DFT results

crystal  symmetry  case  method  result  experimental value
Hf9Ti2Sn5O32  P2  -  DFT-r2SCAN  optical permittivity ε_opt 4.52; lowest zone-centre optical mode frequency 69 cm⁻¹; max. Gamma-point phonon frequency (incl. LO/TO splitting) 784 cm⁻¹  -
CaMgAg4  F-43m  -  phonons alone in r²SCAN, at 300 K  electron MFP at 300 K 10.8 nm  -
ordered Ga0.25Al0.75As  P-43m  -  DFT-HSE06  computed VBM–CBM gap 1.90 eV  Ga0.25Al0.75As (alloy, F-43m): band gap 2.0 eV (300 K, indirect, Schottky barrier photoresponse)
HfRhSi  P-62m  -  DFT-PBEsol  theoretical density 11.15 g/cm³; energy above the lowest-energy combination of other phases 30 meV per atom; density of states at the Fermi energy 0.65 per eV per atom  -
Ti3W2O12  Pbcn  -  DFT-r2SCAN  net magnetic moment μ 0.00 μ_B/atom  -
InGeTaO6  P312  -  DFT-r2SCAN  net magnetic moment μ 0.00 μ_B/atom  -
Cs2Sn2O3(0001) surface  R-3m  -  DFT-r2SCAN  IP 2.65 eV  -
PbCu2SnS4  P31  temperature: 300  Boltzmann equation in PET-MAD, on a structure that the potential relaxed and DFT didn't  mean relative phonon linewidth at 300 K (BTE, machine-learning potential) 10.42 %  -
ZnAlAsS(11-20) surface  R3m  -  DFT-r2SCAN  IP 5.75 eV  -
Mn3RhPd2(11-2) surface  C2/m  -  DFT-r2SCAN  E_surf 1.74 J/m2  -
BaBeSiSe4  Ama2  -  DFT-r2SCAN  theoretical density 4.28 g/cm³; energy above the lowest-energy combination of other phases 19 meV per atom; atomization energy per atom 4.16 eV/atom  -
Ba2NbO4(001) surface  I4/mmm  -  DFT-r2SCAN  workfunction 2.26 eV  -